Calculated properties

1. CdTeMoO6 in P-421m, sheet, 2 layers: r2SCAN+D3(BJ) hole mass (harmonic mean over directions) 3.713 m_e
2. ordered WS0.5Se1.5 in C2/m: r2SCAN+D3(BJ) lattice constant a 26.49 Å, lattice constant b 3.266 Å, lattice constant c 5.654 Å, density 8.836 g/cm³, mean distance to the nearest neighbour 2.467 Å, β of the conventional cell 101.9 °
3. GeBi2Te4 in R3m, 2D sheet, 1 ML: rVV10 (remark: doubtful) ionization energy 4.77 eV
4. Hf2MgO5 in Cmcm: DFT (PBEsol) volume 13.1 Å³/atom
5. MnP-type platinum silicide, (001) facet, slab thickness = 12.0 Å: WC work function 4.70 eV; vs observed: PtSi (Pnma): work function = 5.4 eV (approximate mid-value of reported values)
6. clinopyroxene MgGeO3 in C2/c: DFT (r2SCAN) (remark: doubtful: it includes the strain energy of another functional's geometry) energy of formation -2.37 eV/atom; vs observed: MgGeO3 (phase not stated): formation enthalpy = -1208.3 kJ/mol (298 K)
7. ordered Ge0.5Si0.5O2 in P21, (001) facet, slab thickness = 7.0 Å: DFT (LDA) electron affinity 4.99 eV
8. ordered HfSe1.25Te0.75 in Cm: optB88-vdW (remark: doubtful: it includes the strain energy of another functional's geometry) energy of formation -1.25 eV/atom
9. ordered Hf0.25Zr0.25Ti0.5O2 in Pm, neutral Zr_Ti defect (site 1 of 2), 24-site supercell, all Δμ = 0 relative to the elemental phases: MACE-MPA-0 (machine-learned potential) (remark: doubtful) defect formation energy -0.62 eV
10. ordered AlTa0.5Nb0.5O4 in Cm, Zn_Al defect (site 1 of 2), sublattice concentration 1/6: DFT (PBEsol) substitution energy 6.17 eV
11. Mg4ZnS5 in C2/m, (100) surface, 10.6 Å film: vdW-DF-cx ionization energy 4.81 eV
12. Pb2ZrSnO6 in P4mm: hybrid DFT (HSE06) calculated band gap 3.41 eV
13. NiCu3 in Pmmm, (110) surface, 4.1 Å film: DFT (PBE) surface energy 1.49 J/m2
14. ordered Hf0.5Zr0.5STe in Pm, 2D sheet, thickness of 2 layers: PBE+D3(BJ) mean distance to the nearest neighbour 2.650 Å, height between the outermost atoms 9.505 Å, mean spacing of the layers 6.250 Å
15. NiIr2Si6 in C2/m, neutral Ni_Si defect (next to 2 Ir, 2 Ni and 6 Si), 36-site supercell, all Δμ = 0 relative to the elemental phases: DFT (PBEsol) defect formation energy 1.12 eV
16. RuHfTi4C2N4 in C2: PBE+D3(BJ)-ATM (remark: doubtful) density of states within about 0.4 eV of the Fermi level 0.518 states/eV per atom
17. Al2PtCo in P4/mmm: DFT (PBE) lattice constant a 2.999 Å, lattice constant c 5.885 Å, density 9.663 g/cm³, mean distance to the nearest neighbour 2.547 Å, shortest distance between two atoms 2.511 Å
18. Mn3Cd2O8 in P63mc: PBE+U largest spin moment on one atom 3.124 μB
19. Ru3Re in P63/mmc, Cd_Re defect, sublattice concentration 1/6: rev-vdW-DF2 (remark: doubtful: it includes the strain energy of another functional's geometry) substitution energy 2.31 eV
20. Cu2Co in P-3m1, (0001) facet, slab thickness = 6.3 Å: MEAM (force field) surface energy 1.24 J/m2
21. ordered Ta0.5Nb0.5S2 in P-6m2: PBE+D3(BJ) lattice constant a 3.299 Å, lattice constant c 11.62 Å
22. lanthanum oxyselenide (La2O2Se) in P-3m1, As_Se defect, sublattice concentration 1/6: DFT (PBE) substitution energy 2.79 eV
23. CdZn4S4Se in R3m, (11-20) surface, 5.8 Å film: PET-MAD-S 1.6 (machine-learned potential) surface energy 0.50 J/m2
24. GaAl2Sc3N6 in C2/m: r2SCAN0 calculated band gap 3.32 eV